Simulation summary

NbRuSb (F-43m, No. 216), (3 3 1)-oriented surface; r2SCAN+rVV10 (remark: may be polar); surface energy σ: 2.4 J/m2